Crystal	Symmetry	Case	Theory	Remark	Result
SeTe₄Zn₅	I4̄, tetragonal	neutral V_Se center	r²SCAN+rVV10	-	total magnetic moment change ΔM upon vacancy formation 0.00 μ_B
Ag₂S₃	Fdd2, orthorhombic	-	HSE06	-	calculated direct gap E_g^dir 2.00 eV; calculated E_gap with SO coupling 1.97 eV
SrIr2Ge2	I4/mmm	(103) surface	LDA	-	γ_surf 1.39 J/m²
Li2MnO2	P-3m1	-	r2SCAN	-	calculated density 3.69 g/cm^3; energy relative to the most stable decomposition products 39 meV per atom; cohesive energy E_c 4.34 eV per atom
Ga₂Mn₄Tc₃	P1̄, triclinic	(110) face	r2SCAN	perhaps lowered by a distortion	γ_surf 2.00 J/m²
honeycomb IrLi₂O₃	-	-	r2SCAN	-	calculated density 7.87 g/cm^3; energy relative to the most stable decomposition products -4 meV per atom; cohesive energy E_c 4.69 eV per atom
KLaS₄Si	P2₁, monoclinic	-	the study of doping limits (r²SCAN, against HSE06's band edges)	-	n-type dopability limit below the conduction-band minimum (CBM) 0.83 eV
gamma′-AlCu₃	-	(001) face	r2SCAN	-	vacuum work function 4.77 eV
GaN₂Zr₄	P6₃/mmc, hexagonal	(0001) face	PBEsol	-	vacuum work function 4.47 eV
Ca₄O₁₉Ru₆	I23, cubic	-	r2SCAN	-	E_f -1.72 eV per atom
Ba₂MoN₃	Cmce, orthorhombic	-	r2SCAN	-	average volume per atom 19.7 Å^3/atom
BiZrO4	P-1	-	DD-r²SCANH with spin-orbit coupling	-	calculated bandgap energy 2.66 eV